DFT results

Within r2SCAN, an extra Zn atom in amorphous SiO2 of low density (charge +2, mean over cells' lowest sites) (remark: this method missed its lab check; the glass is a bond-switching model) is found to have a d_NN of Zn of 1.98 Å.